Computed values

MACE-MPA-0+D3(BJ) (machine-learned potential) predicts that AgAlO₈Pt₃ (space group #160) (-1% biaxial strain in the (0001) plane) has a strain energy of 2.031 meV/atom and a ⟨σ_∥⟩ (tension positive) of -2.769 GPa. rigid-ion Morse (force field) gives ScAlO₃ (scandium aluminate) (space group #8) (-2.4% uniaxial strain along [100], other dimensions held) a strain energy of 4.468 meV/atom and a uniaxial stress (tension positive) of -5.774 GPa.